DFT results

| Crystal | Symmetry | System | Method | Cell volume per atom [Å^3/atom] |
|---|---|---|---|---|
| PbC2O4 | C2/c | - | rev-vdW-DF2 | 13.3 |
| intermetallic Co₅Pd₂Ni₅ | C2/m | ε_biax = -1% in the (010) plane | PET-OMat-S (machine-learned potential) | 11.5 |